one Ni adatom at the triangular-microfaceted B step of the Pd(111) surface
functional: transition-state theory on RPBE with PBEsol's prefactor
remark: the same calculation in r2SCAN+rVV10 missed its lab check on barriers; the slab's magnetism may be an artefact; only a scale, as the barrier is under 3 kT
rate per path of hopping on the terrace (400 °C): 2.3e+11 s⁻¹

one Sn adatom at the triangular-microfaceted B step of the Ir(111) surface
functional: transition-state theory on r2SCAN+rVV10
remark: this method missed its lab check on barriers; the program warned about an electronic state; only a scale, as the barrier is under 3 kT
rate per path of hopping on the terrace (400 °C): 1e+11 s⁻¹

Mo/Nb(110), single adatom at a close-packed step
functional: transition-state theory on r2SCAN+rVV10 with PBEsol's prefactor
remark: this method missed its lab check on barriers; the adatom is metastable, as it's lower once it enters or rearranges the surface; the slab's magnetism may be an artefact
rate per path of hopping on the terrace (25 °C): 880000 s⁻¹
rate per path of hopping on the terrace (100 °C): 1.6e+07 s⁻¹
rate per path of hopping on the terrace (250 °C): 4.4e+08 s⁻¹
rate per path of hopping on the terrace (400 °C): 2.8e+09 s⁻¹